A neutral Ge-on-Cu antisite in tetragonal YCuMnGe2 (I-4m2) (25-atom cell) was studied in DFT-HSE06, where its density of states within about 0.4 eV of the Fermi level equals 0.245 states/eV per atom, its spin polarisation near the Fermi level equals -15.36 %, its net spin moment of the cell equals 18.48 μB and its largest spin moment on one atom equals 3.925 μB.